m-HfO2, barium–vacancy defect pair (Ba_Hf–Va_O), charge -3, spin 1/2, on the O site with 3 Hf at a mean 2.08 Å, about C1 symmetry, nucleus: Hf with 7 O at 2.11 to 2.24 Å, 3.23 Å from the atom with the most spin
functional: r2SCAN on HSE06 geometries
remark: hardly checked against measurements for such a metal; the orbital term is left out, and may be large; the isotropic part lacks core polarization
isotropic component of the ¹⁷⁷Hf hyperfine tensor: -12.3 MHz
¹⁷⁷Hf dipolar HFC A_dip (A∥ = A_iso + 2A_dip): 3.87 MHz

short-circuited RhAl(110)/wurtzite AlN(0001)/RhAl(110) capacitor, 8 cation planes thick, CsCl-type RhAl strained to fit the film, abrupt single-domain model, polarized from bottom to top, with one N vacancy in the outermost layer at the bottom interface, one per 83 Å², neutral cell, planes counted from the interface that the polarization points away from
functional: r2SCAN+rVV10
remark: not checked against measurements; the electrode is strained by up to 6.4%; an electrode reconstructed
N(EF) in cation plane 1: 0.0073 per eV per cation
N(EF) in cation plane 2: 0.00092 per eV per cation
N(EF) in cation plane 3: 8.6e-05 per eV per cation
N(EF) in cation plane 4: 1.4e-05 per eV per cation
N(EF) in cation plane 5: 4.1e-05 per eV per cation
N(EF) in cation plane 6: 0.00030 per eV per cation

gallium nitride (GaN) [P6_3mc], ordered alloy with boron at a site fraction x = 1/8 on the gallium sublattice, WZ structure, P3m1 Ga7BN8 cell, charge state q = 0
functional: RPBE
mean a-axis lattice parameter in terms of the host cell: 3.168 Å
mean cell parameter c, normalised to the host cell: 5.139 Å

magnesium zinc selenide (MgZn3Se4) [P-43m], chromium substitutional on magnesium (Cr_Mg), chemically ordered alloy
functional: r2SCAN with HSE06 band edges
remark: this method missed its lab check on levels
ZPL position for electron capture by a center of charge +1: 1.68 eV
relaxation energy for electron capture in charge state +1: 0.31 eV
mean phonon energy of the q → q − 1 electron-capture transition with q = +1: 22 meV
lower-bound estimate of the Huang–Rhys parameter S for electron trapping in charge state +1: 13.9
configuration-coordinate crossing-point barrier for electron capture by the +1 charge state: 1.52 eV
emission FWHM at room temperature for electron capture in charge state +1: 0.31 eV

Mg-doped InSb (F-43m, 2.3×10²⁰ cm⁻³, 1.56% of In sites substituted), periodic neutral dopants, pristine r2SCAN+rVV10 cell
functional: DFT-r2SCAN
remark: the same calculation in HSE06 missed its lab check
SOC correction to m*_opt for the undoped host with rigid bands filled to the same hole density: 20 %

pristine TiN(100), surface N atom (bonded to 5 Ti, and to Si of the adsorbate; level with the adsorbate-free surface's top heavy atom) beside the adsorbed product of the step SiH3* → SiH2* + H* (earlier: SiH3(NiPr2) dissociates at its bond to NiPr2), adsorbate coverage of 0.86 per nm²
functional: r2SCAN+rVV10
remark: the product may have lower forms
shortest N–Ti bond length: 2.14 Å
maximum bond distance r_max(N–Ti): 2.24 Å
surface–adsorbate N–Si bond length: 1.81 Å

one Co atom on free-standing pristine monolayer 1T-ZrS2, at its deepest site
functional: r2SCAN+rVV10
distance from the sheet's mid-plane: 1.16 Å
net atomic charge of Co from Bader analysis: 0.37 e
Hirshfeld magnetic moment of Co: 1.24 Bohr magnetons
net magnetic moment (spin): 1 Bohr magnetons
closest Co–S distance: 2.19 Å
closest Co–Zr distance: 2.65 Å

near-interface O vacancy in HfO2/GaN(0001), 3.0 Å into the amorphous HfO2 from interface 1, the Ga face, (0001), of GaN against HfO2, total charge +1, reaction: H in the O vacancy → the vacancy + H on a nearby anion
functional: DFT-r2SCAN
remark: one path at one site in one model; not checked against measurements
forward energy barrier: 3.00 eV

bixbyite In2O3, selenium substitutional on oxygen (Se_O), q = +4, Se relaxed off-site to a vacancy–interstitial-like geometry, no electron–phonon scattering, defect density 1e20 cm⁻³
functional: PBEsol (partly with r2SCAN force constants) + T-matrix and Boltzmann transport
remark: the same calculation in r2SCAN missed its lab check on dopants that give free carriers; the defect's scattering is probably a little low
κ_lat at room temperature with the defect modeled as a pure force-constant perturbation: 7.25 W/mK

Co_Ti substitutional defect at the (131) twin boundary in C54-type TiSi2, A = 0.73 nm² per solute, unit cell set with c > b > a
functional: DFT-r2SCAN
remark: not checked against measurements
change in Griffith work of interfacial separation per solute atom (Rice-Wang, negative if embrittling), solute kept at the site where cleavage finds it: -0.37 eV
change in ideal work of separation per area, solute remaining where cleavage leaves it: -0.08 J m-2
E(solute at its as-cleaved free-surface site) − E(solute substituted in bulk TiSi2): -1.13 eV

monoclinic Ga2O3, carbon–vacancy defect pair (C_O–Va_O), O sites with 3 Ga ligands, mean bond length 1.91 Å, and 4 Ga ligands, mean bond length 2.01 Å, net spin moment 0 μB when the charge is 0 and 1 μB when it is -1
functional: DD-r2SCAN
remark: one charge is never the lowest (negative U); one vibration describes it poorly; from an extrapolated curve; such values missed their lab check
Huang–Rhys factor S for relaxation in charge state -1 from the geometry of charge state 0: 120

4H-CSi, arsenic–hydrogen defect pair (As_Si–H_i), Si k-site, spin moment 1 μB at q = +1, 0 μB at q = 0, not the ground-state structure at q = +1 but a metastable one
functional: DD-r2SCAN + one-dimensional multiphonon theory with HSE06 coupling
remark: one charge is never the lowest (negative U); other routes probably dominate; such values missed their lab check badly, and real capture can be far faster
direct multiphonon electron capture cross-section at room temperature, charge state +1: 9.7e-24 cm²